DFT results

Within LDA, a neutral missing Te atom (site 1 of 6) in ScSb5Se3Te6 (space group P1, No. 1) (relative to the pure elements, supercell of 30 atoms) (remark: doubtful: it includes the strain energy of another functional's geometry) is found to have a defect formation energy of 1.72 eV.